With transition-state theory on optB88-vdW//r2SCAN+rVV10, we obtain for the reaction [C2H3O2]* + Ru(chd)(CO)3 → [C2H3O2]Ru(chd)(CO)2* + CO (Ru(chd)(CO)3 = tricarbonyl(1,3-cyclohexadiene)ruthenium) at a full inhibitor layer of acetic acid (bound by AcOH + OH* → C2H3O2* + H2O; 0.7 per nm²) on methylated amorphous SiO2 with 2.8 Si-CH3/nm² and 1.4 OH/nm² (model of SiOCH) (1.45 nm² supercell, gas pressure 10 Pa) (remark: not checked against measurements; an unconfirmed saddle; one patch of a glass that a learned potential made; the slab may have a lower form; with estimated vibrations) a log10 of the surface reaction rate constant relative to the adsorbed state, k in s⁻¹, T = 250 °C of -3.6.